Calculated properties

Q: What does r2SCAN meta-GGA give for Ag5La4Ca(110) surface (P4/mmm) (7.8 Å film)?
A: The mean distance to the nearest neighbour is 3.174 Å, the distance between the film's outermost nuclei is 5.435 Å and the shortest distance between two atoms is 3.056 Å.

Task: estimate the r2SCAN meta-GGA result for ZrHf2Mg(110) surface (P4mm) (6.6 Å film).
Answer: mean distance to the nearest neighbour 3.047 Å, distance between the film's outermost nuclei 4.399 Å and shortest distance between two atoms 2.990 Å

Q: What does r2SCAN meta-GGA give for YMg2Sr(110) surface (P4/mmm) (8.4 Å film)?
A: The mean distance to the nearest neighbour is 3.296 Å, the distance between the film's outermost nuclei is 6.362 Å and the shortest distance between two atoms is 3.177 Å.

Task: estimate the GGA-PBEsol result for the (100) surface of Ag2Te2Se (C2/m) (6.9 Å film).
Answer: mean distance to the nearest neighbour 2.615 Å, distance between the film's outermost nuclei 5.237 Å and shortest distance between two atoms 2.545 Å

Task: estimate the r2SCAN meta-GGA result for a (311) slab of chromium (Cr) (Im-3m) (11.5 Å film).
Answer: mean distance to the nearest neighbour 2.330 Å, distance between the film's outermost nuclei 10.64 Å and shortest distance between two atoms 2.132 Å

Task: estimate the r2SCAN meta-GGA result for SnNi2Hf2(100) surface (P42/mnm) (14.0 Å film).
Answer: mean distance to the nearest neighbour 2.582 Å, distance between the film's outermost nuclei 12.72 Å and shortest distance between two atoms 2.468 Å

Task: estimate the HSE06+D3 result for a sheet of GeAsSe (C2/m) (5 layers).
Answer: mean distance to the nearest neighbour 2.402 Å, height between the outermost atoms 26.54 Å and mean spacing of the layers 5.787 Å

Task: estimate the r2SCAN meta-GGA result for PdCo4Sc5(101) surface (P4/mmm) (9.1 Å film).
Answer: mean distance to the nearest neighbour 2.576 Å, distance between the film's outermost nuclei 8.373 Å and shortest distance between two atoms 2.420 Å